Calculated properties

1. slab model of the antipolar orthorhombic Pbca HfO2 (201) surface (free-standing, 12 cation layers), indexed with a = 10.0 Å, b = 5.2 Å, c = 5.0 Å, no adsorbates: one-shot HSE06 on r2SCAN+rVV10 orbitals and geometries (remark: not checked against measurements) surface energy (mean of both faces) 1.59 J/m², energy relative to the bulk monoclinic (P21/c) phase 362.4 meV per cation, energy of the crystal that it was cut from relative to the bulk monoclinic (P21/c) phase 56.9 meV per cation
2. m-Hf0.5Zr0.5O2 (101) slab in vacuum (P21/c, 12 cation layers), bare, with alternating planes of hafnium and zirconium: r2SCAN on r2SCAN+rVV10 geometries (remark: not checked against measurements) surface energy (mean of both faces) 1.77 J/m², energy relative to the bulk monoclinic (P21/c) phase 379.2 meV per cation, magnitude of the difference between its faces' vacuum levels 0.01 eV
3. freestanding (111)-oriented ZrO2 thin film 5 cation layers thick, cut from the ferroelectric orthorhombic Pca2_1 phase, polar direction c, 46 Å² surface cell with 1 H⁺ attached to the negative face and 1 Cl⁻ to the positive face: r2SCAN+rVV10 (remark: not checked against measurements) surface energy (mean of both faces, relative to the crystal and free HCl at 0 K) 1.10 J/m², energy relative to the bulk monoclinic (P21/c) phase and free HCl at 0 K 348.4 meV per cation, energy of the crystal that it was cut from relative to the bulk monoclinic (P21/c) phase 34.8 meV per cation, energy change from the bare film (per pair of charges put on the faces, taking up HCl, negative if favorable) -2.803 eV
4. Rh (space group Fm-3m), (701) surface, unreconstructed, vicinal to (100): LDA on rescaled PBEsol geometries (remark: not checked against measurements) surface energy 3.18 J/m²
5. aluminium (Al) (space group Fm-3m), (111) surface plane, without surface reconstruction: LDA on rescaled PBEsol geometries (remark: not checked against measurements) surface energy 0.98 J/m²; vs experiment: Al (Fm-3m): mean surface energy = 1.1 J/m² (300 K, approximate)
6. a free-standing (010) film of 10 cation layers cut from β (C2/m) Ga2O3, indexed on a 12.2 × 3.0 × 5.8 Å cell, with 3 HCl taken up on each face per 69 Å² cell: PBEsol on r2SCAN+rVV10 geometries (remark: not checked against measurements) surface energy (mean of both faces, relative to the crystal and free HCl at 0 K) 0.07 J/m², energy relative to the bulk β (C2/m) phase and free HCl at 0 K 14.4 meV per cation, energy change from the bare film (per HCl taken up, negative if favorable) -1.863 eV
7. nickel disilicide (NiSi2), (331) surface plane, fluorite structure, unreconstructed, terrace ending in a whole Si-Ni-Si layer, vicinal to (111), second lowest-energy edge termination in PBEsol at midway chemical potentials, whose least coordinated atom is Ni with 4 neighbours, with 1 fewer Si atom per period than the crystal and its terraces would have: r2SCAN+rVV10 on rescaled PBEsol geometries (remark: not checked against measurements) surface energy (chemical potentials midway between the pure elements' limits) 1.64 J/m²
8. tungsten silicide (WSi2), (2 1 -1)-oriented surface, C11b structure, unreconstructed, vicinal to (110), lowest-energy edge termination in PBEsol at midway chemical potentials, whose least coordinated atom is Si with 5 neighbours, stoichiometric: DFT (PBEsol) (remark: not checked against measurements) surface energy 2.63 J/m²
9. Mo (space group Im-3m), (110) surface: rev-vdW-DF2 (remark: not checked against measurements) surface energy 3.06 J/m²; vs experiment: Mo (Im-3m): mean surface energy = 1.96 J/m² (solid-vapor, at the melting point)
10. PtSi (space group Pnma), (111) surface, outer planes as cut: Pt/Pt/Si/Pt at depths of 0.0/0.3/1.1/1.4 Å, axes: 5.7 × 3.6 × 6.0 Å: RPBE//rev-vdW-DF2 (remark: not checked against measurements) surface energy (at mid-range chemical potentials) 1.06 J/m²
11. W (space group Im-3m), (750) surface, unreconstructed, vicinal to (110): r2SCAN+rVV10 on rescaled PBEsol geometries (remark: not checked against measurements) surface energy 4.19 J/m²; vs experiment: W (Im-3m): mean surface energy = 2.9 J/m²
12. cobalt metal (Co) (space group P6_3/mmc), (1 1 -2 10)-oriented surface, stepped surface with (0001) terraces, unreconstructed: r2SCAN+rVV10 on rescaled PBEsol geometries (remark: not checked against measurements) surface energy 2.89 J/m²